## ordered Mg₀.₅Cd₀.₅O in P4/mmm
MACE-MPA-0 (machine-learned potential) results
bulk modulus: 138 GPa

## ordered MoSe₀.₅Te₀.₂₅S₁.₂₅ in Cm
r2SCAN+rVV10 results
bulk modulus: 43 GPa

## CoFe₂Ni₉ in P4/mmm
MACE-MPA-0 (machine-learned potential) results
bulk modulus: 213 GPa

## Mg2LaTaO6 in R-3
r²SCAN results
bulk modulus: 162 GPa

## Co₄Ta₅W in P4/mmm
PBEsol results
bulk modulus: 246 GPa

## Ga₅Te₆ in C2/m
MACE-MPA-0 (machine-learned potential) results
bulk modulus: 41 GPa

## CuGa₂NaTe₄ in I4̄2m
PET-OMat-S (machine-learned potential) results
bulk modulus: 34 GPa

## La3Al15Hf5O37 in Cc
PBEsol results
remark: doubtful: the cell isn't fully relaxed
bulk modulus: 133 GPa

## Ta₃Ti₂W₃ in Immm
EAM (force field) results
bulk modulus: 191 GPa

## B₄CoMn₇ in Amm2
PET-OMat-S (machine-learned potential) results
bulk modulus: 219 GPa

## As₂Co₅Sn in Immm
MACE-MPA-0 (machine-learned potential) results
bulk modulus: 156 GPa

## AgClSrTe in P4/nmm
PBEsol results
bulk modulus: 41 GPa

## As₅B₂Ga₄Sb in P3m1
SevenNet-0 (machine-learned potential) results
bulk modulus: 66 GPa

## ordered In₀.₁₂₅Al₀.₈₇₅As₀.₈₇₅Sb₀.₁₂₅ in Cm
PET-OMat-S (machine-learned potential) results
bulk modulus: 62 GPa

## RhAl5 in P4/mmm
r²SCAN results
bulk modulus: 114 GPa

## KS₂Zr in R3̄m
PBEsol results
bulk modulus: 62 GPa

## Ni₃Pt₃Zn₂ in Pmmm
r²SCAN results
bulk modulus: 206 GPa

## WPt7 in Fm-3m
r²SCAN results
bulk modulus: 288 GPa

## FeMnNi₄ in Pmmm
MACE-MPA-0 (machine-learned potential) results
bulk modulus: 160 GPa

## LaSnO2Br in I4mm
SevenNet-l3i5+D3(BJ) (machine-learned potential) results
bulk modulus: 33 GPa

## TeTi₂ in P6₃/mmc
PBEsol results
bulk modulus: 104 GPa

## Nb8In in I4/mmm
HSE06 results
bulk modulus: 168 GPa

## Al₆TaV in Amm2
PET-OMAD-S (machine-learned potential) results
bulk modulus: 127 GPa

## Al₂BiSb in P4̄m2, on the lattice of Ga2SbBi
PET-OMAD-S (machine-learned potential) results
bulk modulus: 51 GPa